Computed values

Compound, System, Theory, Remark, Result
OH-terminated anatase TiO2(001) (4.7 terminal OH nm⁻²), "Si atom (bonded to N and 3 C) of intact adsorbed trimethyl(pyrrolidino)silane, surface coverage 0.78 nm⁻²", PBEsol ΔSCF on r2SCAN+rVV10 geometries, "its lab check passed, but had no case like this; the real surface's full reconstruction is left out; at best metastable, as a reacted form is lower", "Si 2p3/2 core ionization energy (relative to the vacuum level of the surface with no adsorbate, calibrated using one experimental peak) 105.83 eV"
(2×2) adatom and rest-atom reconstruction of bare Si(111), "surface Si atom (bonded to 3 Si, and to B of the adsorbate; 1.2 Å below the adsorbate-free surface's top heavy atom) beside reacted BCl3 (split into BCl2 (on Si) and Cl (on Si)), surface coverage 0.65 nm⁻²", PBEsol ΔSCF on r2SCAN+rVV10 geometries, "its lab check passed, but had no case like this; the real surface's full reconstruction is left out; other products may be lower", "Si 2p3/2 core ionization energy (relative to the vacuum level of the surface with no adsorbate, calibrated using one experimental peak) 104.09 eV; Si 2p3/2 BE shift from the substrate signal -0.14 eV"
GaN(0001) with its top Ga layer fully capped by OH and H2O in a 3:1 ratio, "Si atom (in C5H16NSi, which has no bond to the surface; bonded to 3 C and N) of reacted SiMe3(NMe2) (turned into C5H16NSi (with H from the slab, with no bond to the surface)), surface coverage 0.95 nm⁻²", r2SCAN ΔSCF on r2SCAN+rVV10 geometries, "its lab check passed, but had no case like this; the slab has an unscreened polarization field; the surface is metastable, as it has a lower form; the slab's own field lowers the top's lines by roughly 0.2 eV against the substrate's; other products may be lower", "Si 2p3/2 core ionization energy (relative to the vacuum level of the surface with no adsorbate, calibrated using one experimental peak) 106.99 eV"
clean β-Si3N4(10-10) slab, "Si atom (in SiH3; bonded to 3 H, and to N of the surface) of reacted SiH4 (split into SiH3 (on N) and H (on Si)), surface coverage 0.76 nm⁻²", HSE06 ΔSCF on r2SCAN+rVV10 geometries, "its lab check passed, but had no case like this; other products may be lower", "Si 2p3/2 core ionization energy (relative to the vacuum level of the surface with no adsorbate, calibrated using one experimental peak) 106.54 eV; Si 2p3/2 BE shift from the substrate signal -0.89 eV"
bare TiN(100), "Si atom (in C2H6ClSi; bonded to 2 C and Cl, and to Ti of the surface) of reacted SiMe2Cl2 (split into C2H6ClSi (on Ti) and Cl (on Ti)), coverage 0.86 per nm²", r2SCAN ΔSCF on r2SCAN+rVV10 geometries, "its lab check passed, but had no case like this; other products may be lower", Si 2p3/2 core-level binding energy relative to EF (calibrated against one experimental peak) 100.17 eV
OH-terminated α-cristobalite SiO2(101) bearing 4.9 single Si–OH groups per square nanometer, "Si atom (in C6H18ClGaSbSi2; bonded to 3 C and Sb; one of 2 alike) of the adsorbed product of the step O-GaCl2* + Sb(SiMe3)3 → O-GaCl(Sb(SiMe3)2)* + SiMe3Cl (earlier: GaCl3 monomer binds at O-H and loses Cl as HCl), surface coverage 0.61 nm⁻²", HSE06 ΔSCF on r2SCAN+rVV10 geometries, "its lab check passed, but had no case like this; the product may have lower forms; less sure, as electrons probably drifted into a level that the hole pulls down", "Si 2p3/2 core ionization energy (relative to the vacuum level of the surface with no adsorbate, calibrated using one experimental peak) 105.51 eV; Si 2p3/2 BE shift from the substrate signal -3.18 eV"
bare C54-phase TiSi2(001), "surface Si atom (bonded to 4 Ti and 3 Si, and to Sn of the adsorbate; level with the adsorbate-free surface's top heavy atom) beside intact adsorbed Sn(NMe2)4, surface coverage 0.64 nm⁻²", RPBE ΔSCF on r2SCAN+rVV10 geometries, "its lab check passed, but had no case like this; the thin slab distorts; the surface is metastable, as it has a lower form; partly dissociated, with a bond stretched by over 18%; at best metastable, as a reacted form is lower", Si 2p3/2 core-level binding energy relative to EF (calibrated against one experimental peak) 99.21 eV; Si 2p3/2 BE shift from the substrate signal 0.14 eV